First-principles data

## SnPbSeTe [I-4m2]
HSE06 results
remark: doubtful: it includes the strain energy of another functional's geometry
ΔE_mix vs. I41/amd Pb2SeTe and I41/amd Sn2SeTe: 5.533 meV/atom